Calculated properties

Task: estimate the PBE0 result for a pair made of S incorporated on the O sublattice and a N interstitial defect in monoclinic HfO2 (#14) (remark: S_O–N_i(+5) can rearrange into a lower defect; S_O–N_i(+5) may not be converged; S_O–N_i can rearrange into a lower defect; a level of S_O–N_i may be missing).
Answer: metastable transition level above valence band (+5/+4) 1.55 eV